With DFT (r2SCAN), we obtain for HfZrV$_{2}$Si$_{2}$ (I4mm, tetragonal) (on the lattice of HfZrNb2Si2) a mean nearest-neighbor separation of 2.699 Å and an avg. NN distance at the V site (8 neighbors) of 2.675 Å.

Calculations on YSeO3F (P21/m) (+1.5% uniaxial strain along [100], other dimensions held) with DFT (r2SCAN) yield a mean nearest-neighbor separation of 1.869 Å, a smallest first-neighbour distance of yttrium of 2.217 Å and a longest Y–X distance (X = first-shell neighbor) of 2.401 Å.

Calculations on SrCaBi$_{2}$B$_{2}$S$_{8}$ (Cm, monoclinic) with DFT (r2SCAN) yield a mean nearest-neighbor separation of 2.167 Å, a lattice constant b of 6.202 Å and an average distance between Ca and its 9 nearest neighbours of 3.151 Å.

With DFT (PBEsol), we obtain for ZnGe (P$\bar{1}$, triclinic) (on the lattice of AlGe) a mean nearest-neighbor separation of 2.483 Å and an avg. NN distance at the Zn site (7 neighbors) of 2.781 Å.

With rVV10, we obtain for AuGaSe$_{2}$ (P1, triclinic) (on the lattice of AuGaTe2) a mean nearest-neighbor separation of 2.450 Å and an avg. NN distance at the Se site (4 neighbors) of 2.854 Å.

With DFT (r2SCAN), we obtain for AlGa2PAs2 (I-4m2) (+3% uniaxial strain along [100], other dimensions held) a mean nearest-neighbor separation of 2.432 Å, a smallest first-neighbour distance of phosphorus of 2.398 Å and a longest P–X distance (X = first-shell neighbor) of 2.427 Å.

With DFT (r2SCAN), we obtain for Sr2ZnTe2F2 (P-4m2) (+3.6% biaxial strain in the (100) plane, other dimensions held) a mean nearest-neighbor separation of 2.603 Å, a smallest first-neighbour distance of tellurium of 2.703 Å and a longest Te–X distance (X = first-shell neighbor) of 2.739 Å.

Calculations on BiSbTe$_{2}$Br$_{2}$ (Pm, monoclinic) (on the lattice of BiSbTe2I2) with HSE06+D3 yield a mean nearest-neighbor separation of 2.953 Å and an avg. NN distance at the Br site (3 neighbors) of 3.076 Å.

Calculations on Cu$_{2}$ZnSnS$_{4}$ (copper zinc tin sulphide) (I$\bar{4}$, tetragonal) (+2.4% biaxial strain in the (001) plane, other dimensions held) with DFT (r2SCAN) yield a mean nearest-neighbor separation of 2.362 Å, a smallest first-neighbour distance of sulfur of 2.341 Å and a longest S–X distance (X = first-shell neighbor) of 2.466 Å.

Calculations on BaAgO$_{2}$ (Cmmm, orthorhombic) with DFT (r2SCAN) yield a mean nearest-neighbor separation of 2.240 Å, an a of 7.867 Å, a lattice constant b of 10.39 Å, a cell parameter along the c axis of 3.460 Å and an avg. NN distance at the Ba site (6 neighbors) of 2.681 Å.

Calculations on In3GaSbAs3 (Amm2) (+3.6% biaxial strain in the (100) plane, other dimensions held) with DFT (r2SCAN) yield a mean nearest-neighbor separation of 2.641 Å, a smallest first-neighbour distance of indium of 2.690 Å and a longest In–X distance (X = first-shell neighbor) of 2.887 Å.

Calculations on MgZn$_{4}$SSe$_{4}$ (R3m, rhombohedral) (on the lattice of CdZn4SSe4) with DFT (r2SCAN) yield a mean nearest-neighbor separation of 2.445 Å and an avg. NN distance at the Mg site (4 neighbors) of 2.544 Å.

Calculations on Sr2FeCuO6 (R-3) (on the lattice of Sr2FeAuO6) with DFT (PBEsol) yield a mean nearest-neighbor separation of 2.057 Å and an avg. NN distance at the Cu site (6 neighbors) of 2.037 Å.

Calculations on L12 MnPt3 (Pm-3m) (+2% biaxial strain in the (111) plane, other dimensions held) with DFT (r2SCAN) yield a mean nearest-neighbor separation of 2.783 Å, a smallest first-neighbour distance of manganese of 2.783 Å and a longest Mn–X distance (X = first-shell neighbor) of 2.820 Å.

Calculations on 2H-barium nickel trioxide (P6$_{3}$/mmc, hexagonal) (+3% biaxial strain in the (0001) plane, other dimensions held) with DFT (r2SCAN) yield a mean nearest-neighbor separation of 2.084 Å, a smallest first-neighbour distance of barium of 2.919 Å and a longest Ba–X distance (X = first-shell neighbor) of 3.062 Å.

With DFT (r2SCAN), we obtain for L11 PtCu (+4.5% biaxial strain in the (11-20) plane, other dimensions held) a mean nearest-neighbor separation of 2.716 Å, a smallest first-neighbour distance of copper of 2.716 Å and a longest Cu–X distance (X = first-shell neighbor) of 2.808 Å.